r²SCAN with HSE06 band edges gives Ag3Al on amorphous HfO2 (remark: a learned potential made the glass; doubtful) a p-type barrier height of 4.02 eV.